{"compound": "(101) face of α-cristobalite (SiO2) bearing 4.9 single silanols (≡Si–OH) per square nanometre", "system": "reaction O-B(NMe2)2* + H2O → O-B(NMe2)(OH)* + HNMe2 (co-reactant's ligand exchange; following O-H* + B(NMe2)3 → O-B(NMe2)2* + HNMe2; the grafted B is bonded to one O of the surface), slab area 1.63 nm² per cell", "method": "transition-state theory on RPBE//r2SCAN+rVV10", "remark": "r2SCAN+rVV10 missed its lab check on barriers; a lower path may exist", "log10 of the rate of crossing the barrier in s⁻¹ (from the gas at 1 Torr, per free site, 100 °C)": -4.7, "log10 of the rate of crossing the barrier in s⁻¹ (from the gas at 1 Torr, per free site, 200 °C)": -3.4, "log10 of the rate of crossing the barrier in s⁻¹ (from the gas at 1 Torr, per free site, 300 °C)": -2.5, "log10 of the rate of crossing the barrier in s⁻¹ (from the gas at 1 Torr, per free site, 400 °C)": -1.9, "log10 of the rate constant of crossing the barrier in s⁻¹ (from the adsorbed state, 100 °C)": 0.7, "log10 of the rate constant of crossing the barrier in s⁻¹ (from the adsorbed state, 200 °C)": 3.1}
{"compound": "Ge(111) surface with F termination", "system": "reaction H(g) + F* → HF(g) (abstraction by a radical) at a surface Ge atom, periodic surface cell, 1.25 nm²", "method": "transition-state theory on HSE06-D3(BJ)//r2SCAN+rVV10 with a CCSD(T) cluster correction", "remark": "r2SCAN+rVV10 missed its lab check on barriers", "log10 of the rate of crossing the barrier in s⁻¹ (from the gas at 1 Torr, per free site, 300 °C)": 0.9, "log10 of the rate of crossing the barrier in s⁻¹ (from the gas at 1 Torr, per free site, 400 °C)": 1.7, "log10 of the rate of crossing the barrier in s⁻¹ (from the gas at 1 Torr, per free site, 500 °C)": 2.3}
{"compound": "Si(100)-(2×1) with mixed OH/H termination, one OH and one H on every dimer, all OH on a common side of the row", "system": "etch step (*Si)2(*SiH)Si(OH) + HBr(g) → (*Si)2(*SiH)SiBr + H2O(g) (HBr replacing OH), 1.18 nm^2 surface supercell", "method": "transition-state theory on HSE06-D3(BJ)//r2SCAN+rVV10", "remark": "r2SCAN+rVV10 missed its lab check on barriers; a higher saddle may lie on the way; the saddle covers only a later part of the step; the surface is metastable, as it has a lower form", "log10 of the rate of crossing the barrier in s⁻¹ (from the gas at 1 Torr, per free site, 25 °C)": 1.0, "log10 of the rate of crossing the barrier in s⁻¹ (from the gas at 1 Torr, per free site, 250 °C)": 1.3, "log10 of the rate of crossing the barrier in s⁻¹ (from the gas at 1 Torr, per free site, 600 °C)": 1.5, "log10 of the rate constant of crossing the barrier in s⁻¹ (from the adsorbed state, 25 °C)": 3.3, "log10 of the rate constant of crossing the barrier in s⁻¹ (from the adsorbed state, 250 °C)": 7.3, "log10 of the rate constant of crossing the barrier in s⁻¹ (from the adsorbed state, 600 °C)": 9.4}